{"formula": "amorphous SiO_x (x = 1.75) in a supercell of composition Si40O70", "case": "reaction Si-Si + H2O → Si-OH + H-Si of one molecule with one Si-Si bond, at one 2.35 Å bond picked for a low product and as typical, with the attacked Si bonded to 3 O and 1 Si, and the leaving Si to 3 O and 1 Si at angles of 102°, 103° and 132° to the bond", "xc": "r2SCAN on r2SCAN+rVV10 geometries", "remark": "not checked against measurements; the glass is a bond-switching model", "energy of the pre-reaction complex relative to the gas-phase molecule and the bare glass [eV]": -0.42}
{"formula": "O(2×1)/Mo(110) with threefold-hollow adsorption at θ_O = 0.5", "case": "Cl atom (in Cl3MoO; bonded to Mo) of reacted MoOCl4 (split into Cl3MoO (on Mo and O) and Cl (on Mo)), surface coverage 0.89 nm⁻²", "xc": "r2SCAN+rVV10", "remark": "other products may be lower", "d(Cl–Mo) [angstrom]": 2.30, "height relative to the topmost heavy atom of the surface before adsorption [angstrom]": 3.1}
{"formula": "a-InGaZnO4 at a low density of 5.53 g/cm³", "case": "Ga atom (bonded to 4 O; 2.74 Å from the defect) at interstitial H (charge +1; as a hydroxyl; nearest metals Zn at 2.3 Å, Zn at 2.4 Å, In at 2.5 Å, Ga at 2.7 Å and Ga at 3.4 Å)", "xc": "DFT (r2SCAN)", "remark": "such values missed their lab check; a learned potential made the glass; the sign means little, as η is near 1", "gallium-71 quadrupolar coupling C_Q [MHz]": -14.9, "EFG tensor asymmetry": 0.93}
{"formula": "gaseous Mo(Me-amd)2", "case": "name: bis(N,N'-dimethylacetamidinato)molybdenum", "xc": "B2GP-PLYP-D3(BJ)//ωB97X-D3(BJ)", "remark": "not checked against measurements", "vertical ionization potential [eV]": 5.67, "adiabatic ionisation potential (AIP) [eV]": 5.34}